Calculated properties

tetragonal Fr3Mn2Br7 (I4/mmm, no. 139) was studied in r²SCAN+U+rVV10, where its magnitude of the Mn spin magnetic moment with spin-orbit coupling equals 4.52 μ_B.

BiCuGe2O6 (C2/c) was studied in r²SCAN, where its Ge–O nearest-neighbor distance equals 1.74 angstrom, its Cu–O nearest-neighbor distance equals 1.87 angstrom and its Bi–O nearest-neighbor distance equals 2.35 angstrom.